Calculations on the reaction [C2H5S]* + Ru(EtCp)2 → EtCp* + [C2H5S]Ru(EtCp) (Ru(EtCp)2 = bis(ethylcyclopentadienyl)ruthenium) at a full inhibitor layer of diethyl sulfide (bound by Et2S → C2H5S* + C2H5*; 2.2 per nm²), less one molecule per cell, on clean (100)-oriented TiN surface (surface cell area 1.78 nm²) with optB88-vdW//r2SCAN+rVV10 (remark: not checked against measurements) yield an E(separated products) − E(separated reactants) of 2.31 eV. Calculations on the reaction C3H9Si* → CH3* + C2H6Si* at a full inhibitor layer of (diethylamino)trimethylsilane (bound by SiMe3(NEt2) → C4H10N* + SiC3H9*; 1.3 per nm²) on clean Mo(110) surface (surface cell area 1.54 nm²) with optB88-vdW//r2SCAN+rVV10 (remark: r2SCAN+rVV10 missed its lab check on layers' densities and losses; the products may lie far above their lowest places) yield an energy of reaction to the adsorbed products of 0.07 eV. With HSE06-D3(BJ)//r2SCAN+rVV10, we obtain for the reaction [C6H6N]* + MoO2Cl2 → Cl* + [C6H6N]MoO2Cl at a full inhibitor layer of aniline (bound by aniline + NH2* → C6H6N* + NH3; 3.8 per nm²) on aminated monoclinic HfO2(001), with 3.8 bridging NH2 and 3.8 bridging OH per nm² (1.06 nm² cell) (remark: not checked against measurements; the slab has a lower form) a ΔE, separated reactants → adsorbed products of -0.44 eV and an E(separated products) − E(separated reactants) of 0.74 eV. Calculations on the reaction MoF6 → MoF6* (in which the surface's Si-Ge bond parts) on Si₀.₅Ge₀.₅(100) with OH on the Si end and H on the Ge end of each dimer, placed on alternate sides of the row (surface cell area 1.22 nm²) with rev-vdW-DF2//r2SCAN+rVV10 (remark: not checked against measurements; one random arrangement of the alloy; other bonds change too; the path was followed in a higher electronic state) yield a ΔE, separated reactants → adsorbed products of -1.43 eV. With RPBE//r2SCAN+rVV10, we obtain for the reaction O-H* + Zr(NMe2)4 → O-Zr(NMe2)3* + HNMe2 (Zr(NMe2)4 = tetrakis(dimethylamido)zirconium) on native-oxide model for ruthenium consisting of a disordered RuO₂ layer on Ru(0001) with 3.8 OH per square nanometre (surface cell area 1.57 nm²) (remark: not checked against measurements; its electronic state is in doubt; one patch of a glass that a learned potential made) a ΔE, separated reactants → adsorbed products of -0.48 eV, an E(separated products) − E(separated reactants) of -0.39 eV, a reaction energy from the separated reactants to the separated products, with the surface annealed of -0.34 eV and a desorption energy of the gaseous by-product of 0.09 eV. Calculations on the reaction [C4H9S]* + MoCl5 → Cl* + [C4H9S]MoCl4 at a full inhibitor layer of butanethiol (bound by BuSH → C4H9S* + ½ H2; 5.9 per nm²) on clean Cu(100) surface (surface cell area 1.01 nm²) with rev-vdW-DF2//r2SCAN+rVV10 (remark: not checked against measurements; includes a rearrangement of the surface; other bonds change too) yield a ΔE, separated reactants → adsorbed products of -0.24 eV. Calculations on the reaction Ru(tmm)(CO)3 → Ru(tmm)(CO)2* + CO (Ru(tmm)(CO)3 = tricarbonyl(trimethylenemethane)ruthenium) at a full inhibitor layer of 1,3-diisopropylimidazol-2-ylidene (bound by IiPr + H* → C9H17N2*; 0.7 per nm²) on amorphous SiO2 with 4.1 OH per nm² (1.45 nm² cell) with HSE06-D3(BJ)//r2SCAN+rVV10 (remark: not checked against measurements; one patch of a glass that a learned potential made; the slab has a lower form) yield a ΔE, separated reactants → adsorbed products of 0.14 eV and an E(separated products) − E(separated reactants) of 0.45 eV. Calculations on the reaction Ru(PhEt)* + H2 → Ru(H2)* + PhEt on amorphous MoO3 with 4.1 OH per nm² (a model of molybdenum's native oxide), carrying the product of Ru(PhEt)(Et-chd) → Ru(PhEt)* + Et-chd (surface cell area 1.46 nm²) with rev-vdW-DF2//r2SCAN+rVV10 (remark: not checked against measurements; a structure isn't fully relaxed; its electronic state is in doubt; one patch of a glass that a learned potential made; the precursor's own reaction is doubtful) yield an E(separated products) − E(separated reactants) of 1.24 eV. With optB88-vdW//r2SCAN+rVV10, we obtain for the reaction [C6H9]* + RuO4 → [C6H9]O2RuO2* at a full inhibitor layer of 1-hexyne (bound by BuCCH → C6H9* + ½ H2; 6.3 per nm²), less one molecule per cell, on bare Ru(0001) (1.57 nm² cell) (remark: not checked against measurements) a ΔE, separated reactants → adsorbed products of -2.14 eV. Calculations on the reaction MoCl5 → MoCl4* + Cl* at a full inhibitor layer of FC6H4NH2 (bound by FC6H4NH2 + OH* → C6H5NF* + H2O; 3.6 per nm²), less one molecule per cell, on non-crystalline Al₂O₃ with 7.2 surface OH groups per square nanometer (surface cell area 1.11 nm²) with rev-vdW-DF2//r2SCAN+rVV10 (remark: not checked against measurements; in the adsorbed product the ligand only bridges to the surface; one patch of a glass that a learned potential made; the slab has a lower form) yield a ΔE, separated reactants → adsorbed products of -1.04 eV. With optB88-vdW//r2SCAN+rVV10, we obtain for the reaction Hf(MeCp)2Me2 → C14H19Hf* + H* (by C-H scission; Hf(MeCp)2Me2 = dimethylbis(methylcyclopentadienyl)hafnium) at a full inhibitor layer of bis(dimethylamino)dimethylsilane (bound by SiMe2(NMe2)2 → SiC4H12N* + C2H6N*; 1.3 per nm²), less one molecule per cell, on clean W(110) surface (surface cell area 1.48 nm²) (remark: not checked against measurements) a ΔE, separated reactants → adsorbed products of -2.06 eV. With rev-vdW-DF2//r2SCAN+rVV10, we obtain for the reaction Si-H* + MoCl5 → Si-Cl* + MoHCl4 at a full inhibitor layer of (dimethylamino)trimethylsilane (bound by SiMe3(NMe2) + H* → SiC3H9* + C2H7N; 3.4 per nm²), less one molecule per cell, on Si(100)-(2×1), with one OH and one H on each dimer, and every OH on the same side of the row (1.18 nm² cell) (remark: not checked against measurements) a ΔE, separated reactants → adsorbed products of -0.68 eV and an E(separated products) − E(separated reactants) of -0.17 eV.